Calculated properties

Hf4AlGe (I422) by PBEsol (remark: doubtful) -> enthalpy of mixing ΔH_mix from the I4/mcm end members Hf₂Ge and Hf₂Al -20.16 meV per atom